{"formula": "ordered In0.25Ga0.75Sb", "sg": "P-43m", "case": "(100) face, outermost layer half a layer of Ga, subsurface 2 Sb, from the bulk band edges", "xc": "r2SCAN+rVV10", "E_vac − E_CBM [eV]": 4.30}
{"formula": "InF2", "sg": "C2/c", "case": "(100) surface, ending in half a plane of In over F, from the bulk band edges", "xc": "r2SCAN", "E_vac − E_CBM [eV]": 3.64}
{"formula": "open-framework Si (Si24)", "case": "(011) face, outermost layer Si, subsurface Si and Si, from the bulk band edges", "expt.": "Si (diamond, Fd-3m): electron affinity = 4.05 eV (300 K)", "xc": "HSE06", "E_vac − E_CBM [eV]": 3.91}
{"formula": "Cs3Cr2Cl9", "sg": "P63/mmc", "case": "(0001) surface, ending in Cs over 3 Cl, from the bulk band edges", "xc": "r2SCAN+U+rVV10", "E_vac − E_CBM [eV]": 3.93}
{"formula": "RbPrTe4", "sg": "P4/nbm", "case": "(100) face, outermost layer 2 Te, subsurface RbPr, from the bulk band edges", "xc": "r2SCAN+rVV10", "remark": "4f levels left out", "E_vac − E_CBM [eV]": 3.73}
{"formula": "K2PtBr4", "sg": "P4/mmm", "case": "(100) face, outermost layer half a layer of K, subsurface 2 Br, from the bulk band edges", "xc": "HSE06", "E_vac − E_CBM [eV]": 2.47}
{"formula": "tetragonal YOF", "case": "(100) face, outermost layer YOF, subsurface YOF, from the bulk band edges", "xc": "HSE06", "E_vac − E_CBM [eV]": -0.20}
{"formula": "Cs3InP2", "sg": "P-1", "case": "(001) surface, ending in Cs over Cs and P, from the bulk band edges", "xc": "r2SCAN+rVV10", "E_vac − E_CBM [eV]": 0.87}
{"formula": "CuCoF4", "sg": "Cmmm", "case": "(110) face, outermost layer half a layer of Cu, subsurface F, from the bulk band edges", "xc": "HSE06", "E_vac − E_CBM [eV]": 4.56}
{"formula": "half-Heusler HfIrSb", "sg": "F-43m", "case": "(331) surface, ending in Sb over Ir, from the bulk band edges", "xc": "r2SCAN", "E_vac − E_CBM [eV]": 3.29}
{"formula": "YNb3S6", "sg": "P63/mcm", "case": "(10-11) face, outermost layer S, subsurface S, Nb and S, from the bulk band edges", "xc": "r2SCAN", "E_vac − E_CBM [eV]": 4.14}
{"formula": "Bi2B8O15", "sg": "P-1", "case": "(101) face, outermost layer B, subsurface half a layer of O, half a layer of B, half a layer of O, O and O, from the bulk band edges", "xc": "HSE06", "E_vac − E_CBM [eV]": 1.52}